clean Ge(001)-2×1, reaction SnH4(g) → SnH3* + H* (dissociative adsorption) at the two atoms of one dimer (bare Ge and bare Ge), 2.56 nm² cell; r2SCAN+rVV10; zero-point correction to the activation barrier (from the adsorbed state): -0.02 eV; zero-point correction to the transition-state energy (relative to the separated reactants): 0.01 eV; zero-point correction to the adsorption energy before reaction: 0.03 eV; zero-point correction to the reaction energy (from the separated reactants to the product): 0.05 eV